First-principles data

1. Pm-3m PrHg(111) on R-3m Cs2O(0001): r2SCAN+rVV10 (remark: this method failed a lab check: work of separation) separation work 0.362 J m-2
2. SnSe2/MgAl2S4 bilayer: r2SCAN+rVV10 interface binding energy 12.2 meV/Å², van der Waals gap 3.57 Å, interface dipole energy 0.0613 eV
3. Pm-3n V3Sb(100) on Fm-3m La(100), fit 2: r2SCAN+rVV10 separation work 2.46 J m-2, shortest nearest-neighbor distance across the interface 2.41 Å, work function difference (V3Sb minus La) 0.724 eV
4. SrMg2N2(0001) (P-3m1)/MgPSe3(0001) (R-3) stack: r2SCAN+rVV10 separation work 0.471 J m-2, shortest nearest-neighbor distance across the interface 2.85 Å, interface dipole potential -0.430 eV